Calculated properties

An ordered monolayer of the alcohol C18H38O (R-OH → RO* + H*, R = octadecyl, H* on a surface anion) on bare rutile GeO2(110) was studied in optB88-vdW on rev-vdW-DF2 geometries (remark: not checked against measurements; sensitive to the slab's thickness; a small difference, which magnifies errors; at one density or more, protons moved, so the layer isn't quite the equation's product), where its grafting energy per additional molecule between grafting densities of 2.80 and 3.74 nm⁻² (negative = favourable) equals -3.5 eV and its grafting energy per additional molecule between grafting densities of 3.74 and 4.20 nm⁻² (negative = favourable) equals -1.9 eV.